* rhombohedral lithium gold chloride Li3AuCl4 (R3m): WC (remark: without LO-TO splitting) highest-frequency Γ mode without LO–TO splitting 441 cm^-1